DFT results

## amorphous HfO2 surface with 6.7 F atoms per nm², reaction MoOCl4 → MoOCl3* + Cl* (with one of the surface's O pulled off it and onto the Mo in the product's settled form), A = 1.19 nm² per cell
r2SCAN+rVV10 results
remark: not checked against measurements; one patch of a glass that a learned potential made; the slab has a lower form
ΔE_r for forming the adsorbed products from the non-interacting reactants, with the surface annealed: -1.96 eV

## β-Si3N4(0001) with 6.0 OH and 6.0 NH per nm², carrying the product of O-H* + Mo(C6H6)2 → O-Mo(C6H6)(C6H6·H)*, reaction Mo(C6H6)(C6H6·H)* + H2 → MoH(C6H6)(C6H6·H)* + H* (with that H on an atom that held the fragment), 1.50 nm² cell
ωB97M-V//r2SCAN+rVV10 results
remark: not checked against measurements; a higher saddle may lie on the way; a lower path may exist; the slab has a lower form
saddle-point energy relative to the isolated reactants: 0.98 eV

## methylated amorphous SiO2 (a model of SiOCH), with 2.8 Si-CH3 and 1.4 OH per nm², carrying the product of O-H* + Ru(dmpd)2 → O-Ru(dmpd)* + Hdmpd, reaction Ru(dmpd)* + H2 → RuH* + Hdmpd, 1.45 nm² slab cell, gas phase at 10 Pa
transition-state theory on HSE06-D3(BJ)//r2SCAN+rVV10 results
remark: not checked against measurements; a spin crossing wasn't calculated; one patch of a glass that a learned potential made; the precursor's own reaction is doubtful; the slab may have a lower form
Arrhenius activation energy referenced to the adsorbed state at 250 °C: 0.33 eV
log k (base 10, k in s⁻¹) for the surface reaction from the adsorbed state at 250 °C: 9.4
common logarithm of the rate coefficient for the reverse process (per second) at 250 °C: 11.7
log₁₀ of the forward reaction rate per surface site (s⁻¹) at 250 °C, back reaction ignored: 3.5

## 0.25 ML O(hcp)/Ru(0001) in the (2×2) phase, reaction Ru(tmm)(CO)3 → Ru(tmm)(CO)2* + CO* (Ru(tmm)(CO)3 = tricarbonyl(trimethylenemethane)ruthenium) at a full inhibitor layer of (dimethylamino)trimethylsilane (bound by SiMe3(NMe2) → SiC3H9* + C2H6N*; 1.1 per nm²), A = 1.76 nm² per cell
optB88-vdW//r2SCAN+rVV10 results
remark: not checked against measurements; the inhibitors move aside, over an unknown barrier
ΔE_r for forming the adsorbed products from the non-interacting reactants: -1.51 eV

## clean TiN(100) surface, reaction [C5H8N]* + Ru(tmm)(CO)3 → [C5H8N]Ru(tmm)(CO)2* + CO (Ru(tmm)(CO)3 = tricarbonyl(trimethylenemethane)ruthenium) at a full inhibitor layer of pentanenitrile (bound by BuCN → C5H8N* + ½ H2; 2.8 per nm²), less one molecule per cell,, 1.78 nm² slab cell, gas phase at 10 Pa
transition-state theory on optB88-vdW//r2SCAN+rVV10 results
remark: not checked against measurements; a higher saddle may lie on the way; an unconfirmed saddle; with estimated vibrations
log10 of the net rate per site in s⁻¹ at 150 °C, ignoring competing reactions: -12.5
log10 of the net rate per site in s⁻¹ at 250 °C, ignoring competing reactions: -10.5
log10 of the net rate per site in s⁻¹ at 350 °C, ignoring competing reactions: -9.2

## bare copper(111), reaction [C4H9S]* + TiBr4 → Br* + [C4H9S]TiBr3 at a full inhibitor layer of butanethiol (bound by BuSH → C4H9S* + ½ H2; 6.1 per nm²), less one molecule per cell,, A = 1.48 nm² per cell
r2SCAN+rVV10 results
remark: not checked against measurements; the top may be a constrained point on the way into the layer
saddle-point energy relative to the isolated reactants: 0.20 eV

## W(110) surface covered by half a monolayer of oxygen on triply coordinated sites in a (2×1) pattern, reaction Mo(CO)6 → Mo(CO)5* + CO*, A = 1.13 nm² per cell
optB88-vdW//r2SCAN+rVV10 results
remark: not checked against measurements
ΔE_r for forming the adsorbed products from the non-interacting reactants, with the surface annealed: -1.04 eV

## bare molybdenum(110), reaction [C6H13S]* + MoO2Cl2 → Cl* + [C6H13S]MoO2Cl* at a full inhibitor layer of hexanethiol (bound by HexSH → C6H13S* + ½ H2; 5.9 per nm²), less one molecule per cell,, 1.54 nm² slab cell, gas phase at 10 Pa
transition-state theory on rev-vdW-DF2//r2SCAN+rVV10 results
remark: not checked against measurements; from a constrained structure, not a true saddle; other bonds change too; the adsorbed precursor is ionized, so this holds only at about one per cell; the reference layer relaxed to a lower form; the top may be a constrained point on the way into the layer; with estimated vibrations
log10 of the net rate per site in s⁻¹ at 250 °C, ignoring competing reactions: -6.1
log10 of the net rate per site in s⁻¹ at 400 °C, ignoring competing reactions: -4.9
log10 of the net rate per site in s⁻¹ at 550 °C, ignoring competing reactions: -4.0